Calculated properties

## MgBi (P-6m2, hexagonal)
DFT (PBEsol) results
lattice parameter a: 3.647 Å
c-axis lattice parameter: 4.640 Å
density ρ: 7.248 g/cc
average nearest-neighbor distance: 3.133 Å
shortest Bi nearest-neighbour distance: 3.133 Å
longest Bi–X distance (X = first-shell neighbor): 3.133 Å